First-principles data

r2SCAN gives ZnSiN2 (P3m1) (-0.75% uniaxial strain along [11-20]) a V/N of 10 Å3/atom.

HSE06 predicts that HgCdSSe (P6₃mc) has a calculated direct gap E_g,dir of 0.737 eV.